SnAs4O12 (space group Pbcn) was studied in r²SCAN, where its volume per atom equals 16.2 Å³ per atom.
Within r²SCAN, Ti4Cd3 (space group I4/mmm) is found to have a volume per atom of 18.5 Å³ per atom.
BiAuO2 (space group C2/c) was studied in HSE06, where its volume per atom equals 20.4 Å³ per atom.
Sc5GeS4 (space group I4/m) was studied in r²SCAN, where its volume per atom equals 18.4 Å³ per atom.
ordered Rb0.8Na0.2NbO3 (space group Pm) was studied in HSEsol, where its volume per atom equals 13.0 Å³ per atom.
Ta5W (space group C2/m) was studied in r2SCAN+rVV10, where its volume per atom equals 17.5 Å³ per atom.
Within r²SCAN, Y2RhSi2 (space group C2/m) is found to have a volume per atom of 19.6 Å³ per atom.
SiSeS (space group P21/c) was studied in r2SCAN+D4, where its volume per atom equals 25.3 Å³ per atom.